Computed values

Crystal	Symmetry	Theory	Remark	Position of the strongest Raman peak [cm^-1]
N2O	Pnma	rev-vdW-DF2	with a line 89% as strong at 144 cm⁻¹	108.2
FHoSe	#62	rev-vdW-DF2	with a line 89% as strong at 189 cm⁻¹	151.2